r²SCAN on r²SCAN+rVV10 geometries predicts that an O atom (bonded to Ru; one of 3 alike) of intact adsorbed RuO4 on dried amorphous SiO2, with strained, exposed Si and 1.4 free OH per nm² (coverage 0.69 per nm²) (remark: one small patch, and a learned potential made the glass; the surface is metastable, as it has a lower form) has an initial-state O 1s CLS range over like atoms (max − min) of 0.15 eV.